DFT results

| formula | space group | system | functional | remark | result |
|---|---|---|---|---|---|
| Ca2 S3 Se1 Sn2 | No. 139 | - | HSE06 | - | E_f -1.31 eV atom⁻¹ |
| Ga2Te5 | Cmc21 | sheet, 1 layer | r2SCAN+D3(BJ) | - | ionization potential 5.14 eV |
| Mg3Y3IrPt2 | P-62m | (10-10) surface, 6.3 Å film | LDA | - | workfunction 2.88 eV |
| Ag1 Au1 Sc1 Y1 | No. 216 | - | r2SCAN+D3(BJ)-ATM | - | density of states within about 0.2 eV of the Fermi energy 0.624 states/eV per atom; average vF 4.687 10⁵ m/s |
| As1 Cu1 O1 Pd1 | No. 129 | neutral arsenic-on-copper antisite defect, 32-atom host supercell | PBEsol | - | density of states within about 0.4 eV of the Fermi energy 0.566 states/eV per atom |
| La2SbO2 | I4/mmm | (101) surface, 11.5 Å film | PBEsol | doubtful: the cells may differ in a second way, such as a distortion that only some of them made, so their differences needn't come from the stated change | workfunction 2.01 eV |
| Al2 As6 Ga1 In3 | No. 8 | neutral aluminum-on-indium antisite defect (site 1 of 3), 36-atom host supercell | HSE06 | - | computed width of the largest electronic gap close to EF 1.226 eV; computed highest occupied to lowest unoccupied eigenvalue gap 1.226 eV |
| Al1 Ba2 P1 Pt6 | No. 166 | (11-20) face, 6.5-Å-thick slab | HSE06 | doubtful: it includes the strain energy of another functional's geometry | surface energy 1.06 J/m2 |